Simulation summary

DFT-PBE gives the cubic InLa3(111) surface in Fm-3m, #225 (remark: perhaps lowered by a distortion) a surface energy of 0.76 J m⁻².
DFT (r2SCAN) gives rhombohedral AuErH in R-3m, #166 a density ρ of 11.78 g/cm3, an energy above the lowest-energy combination of other phases of 182 meV per atom and a total density of states (TDOS) at E_F of 0.27 per eV per atom.
hybrid DFT (HSE06) gives Li5Pb2Cl13 in P-1 a calculated VBM–CBM gap of 2.38 eV.
DFT (r2SCAN) gives Ca2MgH6 in Fm-3m a heat of formation of -0.41 eV/atom.
DFT (r2SCAN) gives tetragonal FeCeGe3 in I4mm, #107 a heat of formation of -0.42 eV/atom.
hybrid DFT (HSE06) predicts that thortveitite-type cadmium pyroarsenate has a calculated E_g (direct) of 4.19 eV.
r2SCAN+rVV10 gives tetragonal ThPSe in P4/nmm, #129 a B_0 of 98 GPa.
r2SCAN+rVV10 predicts that monoclinic HoNaCl4 in P2/c, #13 (remark: 4f moments left out) has a magnetization M of 0.00 μB per atom.